Q: What does DFT-PBEsol give for BeZn3Te4 (100) [I-42m, no. 121] (11.9 Å thick film)?
A: The E_vac − E_CBM is 4.46 eV.

Q: What does DFT-PBEsol give for ScAu3 (100) [Pmmn, no. 59] (7.2 Å thick film)?
A: The surface energy per unit area is 1.22 J m-2.

Task: estimate the DFT-HSE06 result for Ni2GeS4 [Fd-3m, no. 227].
Answer: E_f -0.22 eV/atom

Task: estimate the DFT-r2SCAN result for Sb substituting for Ge (site 2 of 3) in Ti3Nb3Ge4 [C2] (1 in 12).
Answer: length of lattice vector a 9.662 Å, b 9.722 Å, lattice parameter c 3.531 Å, average distance from the dopant site to its 9 nearest neighbors 2.746 Å and ΔV/V (per-atom volumes) 1.708 %

Q: What does HSEsol give for a (110) film of Zr2TaFe (about 9 Å thick, with Ru for the outermost Fe)?
A: The density of states within about 0.2 eV of the Fermi energy is 0.682 states/eV per atom.

Task: estimate the DFT-r2SCAN result for TaMoSi (10-10) [P-62m, no. 189] (17.9 Å thick film).
Answer: density of states within about 0.2 eV of the Fermi energy 0.437 states/eV per atom

Q: What does HISS give for a sheet of TlAu3O6 [C2/m] (1 layer)?
A: The calculated Eg^dir is 4.351 eV.

Q: What does DFT-PBEsol give for Cs2FeF6 (11-20) [P-3m1, no. 164] (9.1 Å thick film)?
A: The net magnetization is 0.44 μB per atom.

Task: estimate the DFT-HSE06 result for Sc replacing Cu in Cu3N [Pm-3m, no. 221] (1 out of 24).
Answer: calculated max. energy gap near EF 0.581 eV and calculated gap between the highest occupied and lowest unoccupied levels 0.000 eV
When undoped Cu3N (anti-ReO3, Pm-3m) is measured, the optical gap is 1.92 eV (UV-vis absorption).

Task: estimate the BEEF-vdW result for In5N2PAs2 (11-20) [R3m, no. 160] (7.9 Å thick film).
Answer: ionization potential (IP) 5.32 eV

Q: What does DFT-HSE06 give for the (11-20) surface of Sr3Ni3Ga4 [R3m] (10.3 Å film)?
A: The work function is 2.99 eV.

Task: estimate the r2SCAN+rVV10 result for Ni2Cu7 (10-10) [P-31m, no. 162] (7.5 Å thick film).
Answer: surface energy per unit area 2.44 J m-2

Task: estimate the HSE12 result for Hf replacing Zr in ScZr2Al [P4/mmm, no. 123] (6.25% Hf-doped).
Answer: density of states within about 0.4 eV of the Fermi energy 0.811 states/eV per atom

Task: estimate the DFT-HSE06 result for the (110) surface of WSb2S [C2/m] (15.6 Å film).
Answer: calculated VBM–CBM gap 0.00 eV

Task: estimate the DFT-PBEsol result for Ba2MnCrP4O14 [P1, no. 1].
Answer: E_f -2.45 eV/atom

Q: What does DFT-r2SCAN give for Hf replacing Lu in LuF3 [Pm-3m, no. 221] (1 out of 8) (remark: doubtful: differences from other cells or methods may come from unequal k-meshes, smearings or other settings)?
A: The largest on-site spin moment is 0.334 Bohr magnetons.